r²SCAN run on ordered Hf0.25Zr0.75As0.0625P0.9375 in #139 finished: lattice parameter a = 10.57 Å, unit cell dimension c = 10.57 Å
PBEsol run on CdRb2FCl3 in #71, (1 0 0)-oriented surface, 11.1 Å thick film finished: surface energy γ = 0.25 J m⁻²